Calculated properties

Nb2ZrCN2 (space group P-3m1), Ta_Zr defect, 1 in 4; r2SCAN meta-GGA; substitutional energy 1.95 eV
Rh5W3 (space group Amm2), Nb_W defect (site 1 of 3), 1 in 12; SevenNet-0 (machine-learned potential); substitutional energy -0.75 eV
CrMoNbTa (space group F-43m), W_Mo defect, 1 in 8; SevenNet-l3i5 (machine-learned potential); substitutional energy 0.20 eV
TiZrSi2O8 (space group Cm), Ta_Ti defect, 1 in 4; PET-OMat-S (machine-learned potential); substitutional energy 0.65 eV
MgAl2 (space group Fddd), Ge substituting for Al (next to 8 Al and 4 Mg), 1 in 16; HSE06 hybrid DFT (remark: doubtful: it includes the strain energy of another functional's geometry); substitutional energy 0.16 eV
Fe4EuP12 (space group Im-3), Co_Fe defect, 1 in 8; MACE-MPA-0 (machine-learned potential); substitutional energy -0.12 eV
SnGe13 (space group P1), Sb_Ge defect (site 12 of 13), 1 in 26; HSE06 hybrid DFT (remark: doubtful: it includes the strain energy of another functional's geometry); substitutional energy 0.97 eV
Pt3RhCa2Si4 (space group C222), Sr_Ca defect, 1 in 6; SevenNet-l3i5 (machine-learned potential); substitutional energy 0.27 eV
Ga7AlN5As3 (space group P3m1), Pb substituting for Ga (next to 1 N), 1 in 14; PET-OMAD-S (machine-learned potential); substitutional energy 3.12 eV
InGaAl2O6 (space group R-3), Cd substituting for In, 1 in 4; MACE-MPA-0 (machine-learned potential); substitutional energy 2.07 eV
CoTiAs (space group Pnma), vanadium-for-Ti substitution, 1 in 8; SevenNet-0 (machine-learned potential); substitutional energy 0.97 eV
AgAuSr (space group Pnma), Ba_Sr defect, 1 in 8; r2SCAN+SOC (remark: doubtful: it includes the strain energy of another functional's geometry); substitutional energy 0.11 eV
Rb3LaCl6 (space group R-3), Ba substituting for La, 1 in 4; GGA-PBEsol; substitutional energy 3.62 eV
Co5La2B4 (space group Fmmm), Fe_Co defect (site 2 of 3), 1 in 15; GGA-PBEsol; substitutional energy 0.09 eV
GaZn2NO2 (space group Cmc2_1), Ge_Ga defect, 1 in 6; HSE06 hybrid DFT (remark: doubtful: it includes the strain energy of another functional's geometry); substitutional energy 1.64 eV
Bi4MgO8 (space group P1), Se_Bi defect (site 3 of 4), 1 in 8; HSE06 hybrid DFT (remark: doubtful: it includes the strain energy of another functional's geometry); substitutional energy 0.53 eV